{"formula": "HgZn2SSe2", "sg": "I-4m2", "case": "neutral S interstitial, 30-atom cell, from the pure elements", "xc": "PET-OMat-S+D3(BJ) (machine-learned potential)", "formation enthalpy [eV]": 0.97}
{"formula": "P1 S1 U1", "sg": "P4/nmm", "case": "P_S^0, 24-atom supercell, referenced to the pure elements", "xc": "MACE-MPA-0 (machine-learned potential)", "formation enthalpy [eV]": 1.08}